r2SCAN meta-GGA gives copper on Sc sites in the Al3Sc(111) / N-terminated WC-type TaN(0001) coincidence interface (area per solute 0.87 nm², supercell with 1:4 surface cells, rotation angle 0°, in-plane strains in TaN of -1.6% and -1.6%) (remark: not checked against measurements; an idealized interface, with no sites tried inside the TaN) a solute binding energy at the most stable site relative to a substitutional site in bulk Al3Sc, negative if bound of -0.56 eV. RPBE//r²SCAN+rVV10 predicts that a neutral N atom on Ge's site in clean (111) surface of germanium in its 2×2 adatom reconstruction (1.66 nm² supercell) (remark: r2SCAN+rVV10 missed its lab check; includes a rearrangement of the surface; may include the trapping of the dopant's carrier) has a segregation energy, sixth layer → adatom position, negative if favourable of 0.26 eV, a ΔE_seg(6→1, adatom-capped site), negative = favourable of -0.57 eV and a total-energy difference E_2nd layer − E_6th layer of -0.65 eV.